{"compound": "4H-silicon carbide", "system": "point defect Rh_Si, 4H polytype, charge 0, spin 1/2, on the hexagonal site of Si, about Cs symmetry, nucleus: Si with 4 C at 1.86 to 1.88 Å, 3.12 Å from the atom with the most spin", "method": "r²SCAN on HSE06 geometries", "remark": "the isotropic part lacks core polarization", "²⁹Si a_iso [MHz]": -19.8, "²⁹Si anisotropic hyperfine parameter b (with A∥ = a + 2b) [MHz]": -1.55}